LuF3 (lutetium fluoride) [Pm-3m, #221], Ba_Lu, site fraction 1/8 by r²SCAN → mean distance between the dopant and its 6 nearest neighbours 2.489 Å, relative change in volume per atom -3.022 %
hexagonal LiO [P63/mmc], Re substituting for Li (site 1 of 2), 1 in 16 by HSE06 → mean distance between the dopant and its 6 nearest neighbours 1.886 Å, relative change in volume per atom 10.78 %